DFT results

HSE06 predicts that monoclinic Al3Bi2SbO6 (C2/m) has a computed bandgap of 0.00 eV.
HSE06 predicts that orthorhombic Ca2Y2AgAuTe6 (Amm2) ((001) in-plane biaxial strain of +1%) has a computed bandgap of 1.38 eV.